Simulation summary

formula, symmetry, system, experimental value, theory, remark, result
rhombohedral VMoC₂ (vanadium molybdenum carbide), No. 166, 9 GPa, -, DFT-LDA, -, electronic density of states near the Fermi level (within about 0.2 eV) 0.519 states/eV per atom; average Fermi velocity 5.404 10⁵ m/s
TaW3, Cmmm, -, -, EAM (force field), -, volume per atom 16.3 Å³/atom
orthorhombic ordered TlCl₀.₅I₀.₅, No. 38, -, -, rVV10, -, volume per atom 35.8 Å³/atom
cubic MnCo intermetallic, No. 221, -, -, r²SCAN, -, volume per atom 11.5 Å³/atom
rhombohedral BeZnS₂ (beryllium zinc sulfide), No. 160, "biaxial ε∥ = +3%, (0001) plane", -, AM05, -, CBM effective mass 0.39 m₀
hexagonal AlB₅As₆, No. 187, -, -, DFT-LDA, -, volume per atom 18.9 Å³/atom
monoclinic ordered LiTa₀.₅Nb₀.₅O₃, No. 5, [001] axis strained uniaxially by +1%, -, GGA-PBEsol, -, a-axis length 5.042 angstrom; b-axis length 9.592 angstrom; length of lattice vector c 5.094 angstrom; density 5.296 g/cc; average nearest-neighbor distance 1.978 angstrom; shortest O nearest-neighbour distance 1.951 angstrom
tetragonal ordered ZnHf₀.₅Zr₀.₅O₃, No. 123, -, -, SevenNet-l3i5 (machine-learned potential), -, formation enthalpy -1.95 eV per atom
hexagonal Ta₄WN₅ (tantalum tungsten nitride), No. 187, -, -, rSCAN, -, formation enthalpy -1.13 eV per atom
fluorite CeO₂, -, "biaxial ε∥ = -1%, (111) plane", "unstrained CeO2 (Fm-3m): refractive index 2.18 (at 550 nm); unstrained CeO2 (fluorite, Fm-3m): electronic permittivity 5.31", GGA-PBEsol, -, softest optical mode frequency at q = 0 (negative if unstable) 280.1 cm-1; mean high-frequency relative permittivity 7.775; directionally averaged long-wavelength refractive index 2.788; birefringence Δn (ne − no) -0.044
orthorhombic NiIr intermetallic, No. 74, -, -, GGA-PBE, -, density 16.15 g/cc; average nearest-neighbor distance 2.600 angstrom; a-axis length 5.292 angstrom; b-axis length 7.498 angstrom; length of lattice vector c 5.200 angstrom
rhombohedral Cd₇S₅Se₂, No. 160, -, -, r²SCAN, -, theoretical Eg (direct) 0.999 eV
orthorhombic TiGeO₄, No. 31, at the lattice parameters of SnGeO₄, -, RPBE, -, CBM effective mass 0.44 m₀
hexagonal In₂PI, No. 187, -, -, TASK, -, theoretical Eg (direct) 1.274 eV
orthorhombic Nb₂S₅ (niobium sulfide), No. 55, -, -, GGA-PBE, doubtful, orientationally averaged effective hole mass (harmonic average) 0.599 m₀
Ga4SeS3, P-3m1, P-3m1 order with 17% unlike pairs, -, PBE+D3(BJ), -, CBM effective mass 0.19 m₀
tetragonal Al₂Pb intermetallic, No. 139, -, -, PET-OMAD-S (machine-learned potential), doubtful: it relaxed to a cell whose proportions differ from the given one's by over 8%; without LO-TO splitting, highest Γ-point phonon frequency 227 cm-1
SnSi2O6, C2, +3% uniaxial strain along [100], -, PET-MAD-S 1.6 (machine-learned potential), -, softest optical mode frequency at q = 0 (negative if unstable) 109.3 cm-1
trigonal ordered Mg₀.₅Zn₀.₅Te, No. 156, "biaxial ε∥ = +1.5%, (112̄0) plane", -, HSE06@PBE, -, theoretical Eg (direct) 2.016 eV
SrPbCl4, R-3m, -, -, GGA-PBE, doubtful, orientationally averaged effective hole mass (harmonic average) 1.131 m₀
tetragonal Ba₂HfRuO₆ (barium hafnium ruthenium oxide), No. 123, "biaxial ε∥ = -1.6%, (001) plane", -, GGA-PBEsol, not the ground state; doubtful, "strain energy 9.400 meV atom⁻¹; average in-plane normal stress (+ tensile, − compressive) -6.614 GPa"
shandite Ni₃Pb₂S₂, -, -, -, B3LYP, -, theoretical bandgap 0.00 eV
orthorhombic KNbO₃ (potassium niobium oxide), No. 38, -, -, GGA-PBEsol, doubtful, average nearest-neighbor distance 2.077 angstrom; minimum nearest-neighbour distance for Nb 1.887 angstrom
orthorhombic In₃BSb₂P₂, No. 35, 3 GPa, -, GGA-PBEsol, -, a-axis length 7.992 angstrom; b-axis length 8.307 angstrom; length of lattice vector c 5.813 angstrom; density 5.686 g/cc; average nearest-neighbor distance 2.289 angstrom; average distance from the B site to its 4 nearest neighbors 2.156 angstrom
T′-phase La₂CuO₄, -, -, -, GGA-PBE, doubtful: it includes the strain energy of another functional's geometry, formation enthalpy -2.65 eV per atom
trigonal ordered InP₀.₅As₀.₅, No. 156, "biaxial ε∥ = +2%, (0001) plane", -, r²SCAN, without LO-TO splitting, highest Γ-point phonon frequency 321 cm-1
orthorhombic Mn₂CuAl intermetallic, No. 47, +2.25% shear deformation between [010] and [100], -, MACE-MPA-0 (machine-learned potential), -, strain energy 2.375 meV atom⁻¹; shear stress τ 2.594 GPa
hexagonal Sr₃Hg₃As₂P, No. 174, -, -, GGA-PBE, -, volume per atom 26.9 Å³/atom
cubic LiLu₄AlTe₈ (lithium lutetium aluminum telluride), No. 216, -, -, MACE-MPA-0 (machine-learned potential), -, Hill-averaged shear modulus GH 13.02 GPa; polycrystalline Young's modulus (Hill) 34.40 GPa; elastic stiffness c11 46.15 GPa; elastic stiffness c12 25.09 GPa; elastic stiffness c44 15.00 GPa
tetragonal Ce₂MnN₂Cl₂, No. 139, [001] axis strained uniaxially by +3%, -, GGA-PBEsol, -, volume per atom 16.4 Å³/atom
Y₂Zr₂O₇ pyrochlore, -, "biaxial ε∥ = -0.8%, (001) plane", -, PBE0@PBE, -, theoretical Eg (direct) 5.322 eV
Pb4S3Se, R-3m, -, -, MACE-MPA-0 (machine-learned potential), -, volume per atom 28.0 Å³/atom